Simulation summary

Ti₆N [P3̄1m, no. 162] / PBEsol / N(E) within ~0.4 eV of E_F: 0.964 states/eV per atom
Mg3ZnIn [C2/m], (110) surface, 8.1 Å film / PBEsol / vacuum work function: 3.5 eV
L12-ordered Pt₃Co, gold dopant on a platinum site (Au_Pt), site fraction 1/24 / PBEsol+DMFT / largest local d moment surviving at long times in the paramagnet: 1.758 Bohr magnetons / maximum equal-time d-shell moment: 1.970 Bohr magnetons
AuAgK₂Te₂ (112̄0) [P6̄m2, no. 187], thickness t = 9.4 Å / WC (remark: doubtful: it includes the strain energy of another functional's geometry) / surface energy: 0.4 J m-2
Be2Zn3SSe4 [I-4m2], As substituting for S, 1 in 5 / HSE06 / calculated width of the largest electronic gap close to E_F: 1.723 eV / calculated ε(lowest unoccupied) − ε(highest occupied): 0.855 eV / M_tot per cell: 1 Bohr magnetons / largest atomic spin magnetic moment: 0.316 Bohr magnetons
HfTeSe₄ [C2/m, no. 12], two-dimensional (2D) nanosheet, 3-layer-thick film / TASK / electron affinity χ: 4.2 eV
MnP-type PtSi, tin dopant on a platinum site (Sn_Pt), site fraction 1/16 / AM05 (remark: doubtful: it includes the strain energy of another functional's geometry) / substitutional energy: 4.2 eV
Al₂NP [Pmc2₁, no. 26] / r2SCAN / heat of formation: -1.0 eV per atom
hexagonal GaInO₃ [P6₃/mmc, no. 194], nickel dopant on a gallium site (Ni_Ga), site fraction 1/8 / M11 / calculated ε(lowest unoccupied) − ε(highest occupied): 0.000 eV / M_tot per cell: 1 Bohr magnetons / largest atomic spin magnetic moment: 0.668 Bohr magnetons
PbCuY (101̄0) [P6₃mc, no. 186], thickness t = 3.9 Å / r2SCAN+rVV10 / vacuum work function: 4.1 eV
Sr₃BaSe₃Te [Pmmm, no. 47] / PBEsol / heat of formation: -2.0 eV per atom
Zn₃Ca₂ (100) [P4/mbm, no. 127], thickness t = 14.1 Å / r2SCAN / vacuum work function: 2.6 eV
Mg5Ag6Pb [C2/m] / PBEsol / V/N: 18 Å³/atom
RhZnScO₄ [Imma, no. 74], neutral zinc-site vacancy (V_Zn), calculated in a cell of 28 atoms / r2SCAN / calculated width of the largest electronic gap close to E_F: 1.040 eV / calculated ε(lowest unoccupied) − ε(highest occupied): 0.000 eV
GaTi₂C MAX phase / r2SCAN+rVV10 / N(E) within ~0.4 eV of E_F: 0.355 states/eV per atom
CrTaTi₂N₃ [C2/m, no. 12] / SCAN+rVV10 / calculated electronic band gap: 0.0 eV